Computed values

Compound, Symmetry, System, Functional, Remark, Result
CaSr2Ba8, P-1, "V_Sr[0] center, 33-atom host supercell", r2SCAN, -, electronic DOS in a window of about ±0.4 eV centered on the Fermi energy 1.523 states/eV per atom
GaCr2C MAX phase, P6_3/mmc, "Zr_Ga center, x_Zr = 12.5%", OFR2, -, electronic DOS in a window of about ±0.4 eV centered on the Fermi energy 0.835 states/eV per atom
Cu3CoTi4, P4mm, "Cd_Cu center (next to 2 Co, 6 Cu and 6 Ti), 1 out of 12", r2SCAN+SOC, -, electronic DOS in a window of about ±0.4 eV centered on the Fermi energy 0.830 states/eV per atom
GeSi6C, Pmm2, "V_Si[0] center (site 4 of 6), 32-atom host supercell", r2SCAN, -, electronic DOS in a window of about ±0.4 eV centered on the Fermi energy 0.106 states/eV per atom
BiPtAs, P2_13, -, MN15-L, -, electronic DOS in a window of about ±0.4 eV centered on the Fermi energy 0.246 states/eV per atom
BaAg2Sb2, Cmme, "Sr substituting for Ba, 1 in 6", HSE06, -, electronic DOS in a window of about ±0.4 eV centered on the Fermi energy 0.240 states/eV per atom
TiRhCo2, P4/mmm, -, vdW-DF-cx, -, electronic DOS in a window of about ±0.4 eV centered on the Fermi energy 1.329 states/eV per atom
Cu2CaO3, Pmmn, "N_O center (4-fold site), 1 out of 24", r2SCAN+D3(BJ), -, electronic DOS in a window of about ±0.4 eV centered on the Fermi energy 0.274 states/eV per atom
Zn2Pd2Ca, P4/mbm, "In_Pd center, 1 out of 12", vdW-DF-cx, -, electronic DOS in a window of about ±0.4 eV centered on the Fermi energy 0.361 states/eV per atom
Ti4ZnAl11, P4mm, -, r2SCAN, -, electronic DOS in a window of about ±0.4 eV centered on the Fermi energy 0.337 states/eV per atom
CoPd, P-6m2, "Ni substituting for Pd (site 1 of 2), 25% Ni", LDA, -, electronic DOS in a window of about ±0.4 eV centered on the Fermi energy 1.151 states/eV per atom; spin polarization near the Fermi level -55.45 %; net spin magnetisation per cell 8.389 μB; largest local spin magnetic moment μ_spin 1.808 μB
AgPtF6, R-3, -, LDA, -, electronic DOS in a window of about ±0.4 eV centered on the Fermi energy 0.640 states/eV per atom
InMgCa, P31m, -, LDA, -, electronic DOS in a window of about ±0.4 eV centered on the Fermi energy 0.593 states/eV per atom
Hf3Ge2, P4/mbm, "Ru substituting for Ge, 1 in 12", HSE06, -, electronic DOS in a window of about ±0.4 eV centered on the Fermi energy 0.503 states/eV per atom
Hf6C5O, C2/m, "V_Hf[0] center (site 1 of 2), 36-atom host supercell", r2SCAN-L, -, electronic DOS in a window of about ±0.4 eV centered on the Fermi energy 0.162 states/eV per atom
Ni2PO5, Fddd, "V_Ni[0] center, 32-atom host supercell", LDA, -, electronic DOS in a window of about ±0.4 eV centered on the Fermi energy 0.432 states/eV per atom; net spin magnetisation per cell 0.048 μB; largest local spin magnetic moment μ_spin 1.251 μB
D019 SnTi3, P6_3/mmc, -, PBEsol, -, electronic DOS in a window of about ±0.4 eV centered on the Fermi energy 1.207 states/eV per atom
Pt6TiMg, P4/mmm, -, r2SCAN+SOC, -, electronic DOS in a window of about ±0.4 eV centered on the Fermi energy 0.566 states/eV per atom
fcc Fe, -, "Ge_Fe center, 1 out of 27", BEEF-vdW, -, electronic DOS in a window of about ±0.4 eV centered on the Fermi energy 1.140 states/eV per atom; spin polarization near the Fermi level -57.61 %; largest local spin magnetic moment μ_spin 2.612 μB
Nb4CuSi, P4/mcc, "Pd substituting for Cu, 1 in 8", HSE06, -, electronic DOS in a window of about ±0.4 eV centered on the Fermi energy 0.669 states/eV per atom
Rh6WMg, P4/mmm, -, SOGGA, -, electronic DOS in a window of about ±0.4 eV centered on the Fermi energy 0.870 states/eV per atom
Sc3NiGa3Ge2, P31m, "Pb substituting for Ge, 1 in 6", LDA, -, electronic DOS in a window of about ±0.4 eV centered on the Fermi energy 0.498 states/eV per atom
Al6CoRh3Ru2, I4/mmm, "Ru_Rh[0] center (site 2 of 2), 24-atom host supercell", vdW-DF-cx, -, electronic DOS in a window of about ±0.4 eV centered on the Fermi energy 0.375 states/eV per atom
D03 GaFe3, -, "Sc_Ga center, x_Sc = 12.5%", r2SCAN, -, electronic DOS in a window of about ±0.4 eV centered on the Fermi energy 0.678 states/eV per atom; spin polarization near the Fermi level -48.92 %; net spin magnetisation per cell 60.84 μB; largest local spin magnetic moment μ_spin 2.736 μB
Au2CaSi2, Fmmm, -, PBEsol, -, electronic DOS in a window of about ±0.4 eV centered on the Fermi energy 0.284 states/eV per atom
SnSi4C2Ge3, Cm, "neutral C interstitial, 30-atom cell", HSE06, -, electronic DOS in a window of about ±0.4 eV centered on the Fermi energy 0.100 states/eV per atom
AlZr4N2, Cmcm, -, PBEsol, doubtful: it relaxed to a cell whose proportions differ from the given one's by over 8%, electronic DOS in a window of about ±0.4 eV centered on the Fermi energy 0.412 states/eV per atom
AlB2-type MnB2, P6/mmm, "As substituting for Mn, 1 in 8", r2SCAN, not the ground state, electronic DOS in a window of about ±0.4 eV centered on the Fermi energy 0.348 states/eV per atom; spin polarization near the Fermi level 44.37 %; net spin magnetisation per cell 23 μB; largest local spin magnetic moment μ_spin 3.532 μB
PtCoRh2La6, R3, -, PBEsol, -, electronic DOS in a window of about ±0.4 eV centered on the Fermi energy 0.751 states/eV per atom
Y3Cu9Al2, C2/m, "neutral Y vacancy (18-fold site), 28-atom cell", LDA, -, electronic DOS in a window of about ±0.4 eV centered on the Fermi energy 0.511 states/eV per atom
Zr6AlC4, P21/m, "neutral Al vacancy, 44-atom cell", r2SCAN, -, electronic DOS in a window of about ±0.4 eV centered on the Fermi energy 0.394 states/eV per atom
PtMgBa2O6, Fm-3m, -, rev-vdW-DF2, -, electronic DOS in a window of about ±0.4 eV centered on the Fermi energy 0.630 states/eV per atom